{"compound": "PbAl2O4", "space_group": "Ama2", "method": "DFT-HSE06", "calculated direct gap Eg^dir [eV]": 5.27, "calculated Eg (with SOC) [eV]": 5.01}
{"compound": "Cs3SeS4", "space_group": "C2/m", "method": "r²SCAN+rVV10", "K0 [GPa]": 12}
{"compound": "Sc2In(AsO4)3(310) surface", "space_group": "Imma", "method": "DFT-r2SCAN", "E_surf [J/m²]": 0.90}
{"compound": "Cu3Ge2Nb2O12", "space_group": "Pn-3", "method": "r²SCAN+U", "shear modulus [GPa]": 126, "Young modulus [GPa]": 320}
{"compound": "Ba4CuNiTi2O12", "space_group": "Cm", "method": "DFT-r2SCAN", "calculated Eg [eV]": 0.60}
{"compound": "Na3AuO2", "space_group": "Ibam", "method": "evGW0", "calculated Eg [eV]": 3.52}
{"compound": "TlVO3", "space_group": "P21/m", "method": "the RPA on two polymorphs (on r²SCAN's orbitals)", "ΔE_RPA (this structure minus the other) [meV per atom]": 14}
{"compound": "Pb2CdS3", "space_group": "P-3m1", "method": "r²SCAN+rVV10", "shear modulus [GPa]": 27, "Young modulus [GPa]": 73}